According to HLE17, the neutral point defect $\mathrm{Ta_{Al}}$ in AlBa$_2$O$_6$Ta (Fm$\bar{3}$m) (40 atoms per supercell) (remark: doubtful: the moment doesn't fit the electron count, so bands are partly filled on this k-mesh) has a computed widest gap near the Fermi level of 2.813 eV and a computed gap between filled and empty levels of 0.000 eV. According to LDA, the point defect $\mathrm{Al_{Ag}}$ in face-centered cubic Ag (site fraction 1/27) (remark: doubtful) has a density of states within about 0.4 eV of the Fermi level of 0.315 states/eV per atom. At the LAK level, Ca$_3$Ni$_7$Si$_2$ (R$\bar{3}$m) (remark: doubtful: it includes the strain energy of another functional's geometry) shows an energy of formation of -0.27 eV/atom. At the r2SCAN+SOC level, the point defect $\mathrm{Bi_{Sb}}$ (next to 2 Mo, 3 Sb and 1 V) in MoSb$_4$V (Cm) (site fraction 1/24) (remark: doubtful: it includes the strain energy of another functional's geometry) shows a substitution energy of 0.78 eV. According to SevenNet-0 (machine-learned potential), CoCrPt$_2$ (I4/mmm) (remark: not the ground state) has a bulk modulus of 183 GPa. According to HSE, Br$_2$CdCl$_2$Rb$_2$ (I4/mmm) has a computed band gap of 4.05 eV. According to GGA-PBEsol, the neutral point defect $\mathrm{V_{O}}$ (site 1 of 4) in O$_8$Si$_3$Ti (C2) (24 atoms per supercell) has a mean outward shift of the defect site's first shell of neighbours of -0.352 Å and a largest shift of a host atom of 0.627 Å. At the rVV10 level, the neutral point defect $\mathrm{V_{Al}}$ in Al$_2$Cl$_8$Ti (C2/c) (44 atoms per supercell) shows a net spin moment of the cell of 5 μB and a largest spin moment on one atom of 1.442 μB. At the r²SCAN level, MgTiZn$_2$ (Fm$\bar{3}$m) shows a lattice constant a of 6.332 Å, a density of 5.309 g/cm³, a mean distance to the nearest neighbour of 2.742 Å and a shortest distance between two atoms of 2.742 Å. At the SevenNet-0+D3(BJ) (machine-learned potential) level, the neutral point defect $\mathrm{V_{Sb}}$ in FSbSrZn (P4/nmm) (32-atom supercell, referenced to the pure elements) shows a defect formation energy of 1.32 eV. At the BEEF-vdW level, CoFe$_2$Ga$_4$Hf$_2$Ir$_4$Ni$_3$ (Fmm2) (remark: doubtful: it includes the strain energy of another functional's geometry) shows an energy of mixing from HfFeIr2Co2Ga2 and HfFeIr2Ni2Ga2 in the P-4m2 structure of -0.565 meV/atom. According to PBEsol+D3(BJ), the point defect $\mathrm{P_{O}}$ in anticotunnite Li$_2$O (site fraction 1/16) has a net spin moment of the cell of 1 μB and a largest spin moment on one atom of 0.250 μB. At the HSE level, the ErH₃O₃(0001) surface (#176) (thickness t = 3.5 Å) (remark: not the ground state; doubtful: it includes the strain energy of another functional's geometry) shows a surface energy of 0.21 J/m2. At the GGA-PBEsol level, Fe$_4$GaTi$_3$ (P4/mmm) shows a bulk modulus of 209 GPa. At the mBEEF level, AsBaP$_2$ (P$\bar{1}$) shows a mean electron mass of 0.48 m_e. According to GGA-PBEsol, the point defect $\mathrm{Rh_{Ir}}$ in IrMg$_4$Zn (I4/m) (site fraction 1/10) has a substitution energy of -0.16 eV.